Simulation summary

GaBSb₂ [R3m], neutral gallium on the boron site (Ga_B), 28-atom cell by rev-vdW-DF2 → density of states within about 0.4 eV of the Fermi energy 0.089 states/eV per atom